Computed values

[PBEsol] MoOsB2 [Imm2]: shear elastic modulus = 203 GPa, E = 506 GPa
[r2SCAN] (201) Zn2PdO4 surface [Cmmm]: ionization potential (IP) = 5.75 eV
[r2SCAN] (105) Gd4Cu2O surface [I4/mmm]: surface energy per unit area = 1.05 J/m2
[RPBE] Mg8Ni7RuRh8In8 [F-43m], (110) surface: DFT-RPBE adsorption energy E_ads of N = -0.79 eV, DFT-RPBE adsorption energy E_ads of O = -0.41 eV, DFT-RPBE ΔΔE_ads(N − O) = -0.38 eV
[r2SCAN] Ag7MnTiV7O8F32 [P1] (remark: the magnetic order is undecided): site magnetic moment (max.) = 4.17 μ_B, saturation magnetization = 0.08 T, lowest energy among non-FM spin configurations, referenced to FM = 0.0 meV per magnetic atom
[r2SCAN+U] NaLaCo2O5 [P21/m]: bulk modulus B = 156 GPa
[HSE06] SrCa2SnTe4 [I4/mmm]: calculated electronic band gap = 1.30 eV
[HSE06] β-GeSe2 [P21/c]: calculated direct gap E_g^dir = 2.44 eV [measured: band gap = 2.5 eV (crystalline)]